DFT results

Compound, Case, Method, Remark, Bader charge of N (ground state) [e], "Bader charge of N (with the core hole, counting its charge) [e]", Adsorbate's gain of Bader electrons with the core hole (which overstates the charge transfer)
Al(111) (clean surface), "N atom (in NH2; bonded to 2 H, and to 2 Al of the surface) of the adsorbed product of the step NH3 → NH2* + H* (NH3 dissociates at a bond to H), coverage 0.91 × 10¹⁴ cm⁻²", r2SCAN on r2SCAN+rVV10 geometries, the product may have lower forms, -1.78, -1.53, 0.34